First-principles data

crystal & symmetry & case & method & remark & result \\
\hline
Pb$_2$Zn$_2$STe$_2$Se & Pm & - & PBEsol & - & Debye temperature Θ$_D$ from the average sound velocity 151.9 K \\
PbAs$_2$S$_4$ & R$\bar{3}$m & - & r2SCAN+rVV10+SOC & - & m$_h$* (harmonic average over directions) 0.490 m₀ \\
TaNb3Au2 & Amm2 & on the lattice of TaMo3Au2 & r2SCAN & without LO-TO splitting & highest optical phonon frequency at Γ 258 cm⁻¹ \\
Hg$_2$Pd$_3$ & C2/m & in the unit cell of Hg$_2$Ag$_3$ & MACE-MPA-0 (machine-learned potential) & - & lowest optical-branch frequency at the BZ center (negative for an imaginary mode) 34.91 cm⁻¹ \\
HfZrCGe & P$\bar{6}$m2 & - & MACE-MPA-0 (machine-learned potential) & - & atomic volume 16.2 Å3/atom \\
Ru$_2$PdAl$_3$ & Cmmm & - & SevenNet-l3i5 (machine-learned potential) & - & G$_{VRH}$ 57.85 GPa; Young's modulus (Voigt–Reuss–Hill average) 157.2 GPa; ν$_H$ 0.359; polycrystalline longitudinal sound velocity 5.785 km s⁻¹; polycrystalline shear wave velocity 2.712 km s⁻¹; Debye temperature Θ$_D$ from the average sound velocity 379.8 K \\
ZrCu$_2$Ni$_2$Ga & Imm2 & (001) plane strained biaxially by +0.5% & HSE12 & - & atomic volume 13.4 Å3/atom \\
Mn$_2$NiPt$_9$ & P$\bar{3}$m1 & (0001) plane strained biaxially by +0.8% & PBEsol & - & lattice parameter a 5.496 Å; c 6.644 Å; density 18.38 g/cm^3; mean nearest-neighbor separation 2.713 Å; d$_{min}$(Ni–first shell) 2.716 Å; longest Ni bond length in the first coordination shell 2.748 Å \\